crystal  case  method  remark  distance from the added O to the nearest Ru (after relaxation) [Å]
short-circuited Ru(0001)/Pca2_1-Hf$_{0.5}$Zr$_{0.5}$O$_{2}$(111)/Ru(0001) heterostructure  6 cation planes thick, ordered alloy, hcp Ru strained to fit the film, abrupt single-domain model, polarization counted from cubic fluorite, polarized from bottom to top, with one added O atom in the bottom electrode, one per 45 Å², neutral cell  r2SCAN+rVV10  not checked against measurements  1.89